Calculated properties

amorphous hydrogenated silicon carbide (a-SiC:H) containing 42 at.% hydrogen (Si₄₀C₄₄H₆₀ model), reaction Si-CH3 + HBr → Si-Br + CH4 of one molecule with one Si-CH3 bond, at one 1.89 Å bond picked as typical, with the attacked Si bonded to 3 C and 1 Si, and the leaving C to 3 H and 1 Si at angles of 107°, 107° and 119° to the bond by transition-state theory on r²SCAN+rVV10 (remark: not checked against measurements; the glass is a bond-switching model; the highest of 2 saddles; rough, as the saddle's unstable mode wasn't resolved; no tunnelling or back reaction) → log₁₀(k0/s⁻¹) at 900 °C, with the zero-point term absorbed into the prefactor k0 11.1
vitreous GeSe₂, reaction Se-Se + H2S → Se-SH + H-Se of one molecule with one Se-Se bond, at a single 2.34 Å bond chosen to give a low transition state, with the attacked Se bonded to 1 Se and 1 Ge and the departing Se bonded to 1 Se and 1 Ge at 102° to the bond by transition-state theory on r²SCAN+rVV10 (remark: not checked against measurements; a learned potential made the glass; other bonds change too; no tunnelling or back reaction) → log₁₀(k0/s⁻¹) at 900 °C, with the zero-point term absorbed into the prefactor k0 11.6
non-crystalline SiOCN with 11 atom % H (represented by Si₄₀O₄₀N₁₈C₁₀H₁₄), reaction Si-O + HBr → Si-Br + H-O of one molecule with one Si-O bond, for one 1.63 Å Si–O bond chosen for its low-energy transition state, attacked Si coordinated by 4 O, leaving O by 2 Si, Si–O–Si angle 144° by transition-state theory on r²SCAN+rVV10 (remark: not checked against measurements; the glass is a bond-switching model; rough, as the saddle's unstable mode wasn't resolved; no tunnelling or back reaction) → log₁₀(k0/s⁻¹) at 900 °C, with the zero-point term absorbed into the prefactor k0 11.2